compound  system  functional  remark  decadic logarithm of the uptake rate ratio r(Ru(0001))/r(HfO2) at 150 °C  decadic logarithm of the uptake rate ratio r(Ru(0001))/r(HfO2) at 250 °C
clean Ru(0001) compared with amorphous HfO2 with an OH density of 6.7 nm⁻²  initial uptake of HfCl4 after the inhibitor benzaldehyde (100 Pa; a layer with a one-molecule gap in each cell wherever it stays), precursor at 10 Pa  transition-state theory on optB88-vdW//r²SCAN+rVV10 (no better than guessing on published processes)  r2SCAN+rVV10 missed its lab check on sticking probabilities; first steps on ideal surfaces, not a film's selectivity; one patch of a glass that a learned potential made; this approach missed its lab check on selectivity; uptake on HfO2 may be too high; uptake on Ru(0001) may be too high  0.0  -0.9